At the DFT-LDA level, AsCsK2 (space group Fm-3m) shows a volume of 32.0 Å³ per atom. At the r2SCAN+rVV10 level, Hf2N2Nb (space group R-3m) shows a volume of 13.5 Å³ per atom. At the DFT-LDA level, GaInSTe (space group P-3m1) (biaxially strained by -1.5% in the (0001) plane) shows a volume of 26.4 Å³ per atom. At the DFT-LDA level, Zn2Mn2S3Te (space group Pm) shows a volume of 18.4 Å³ per atom.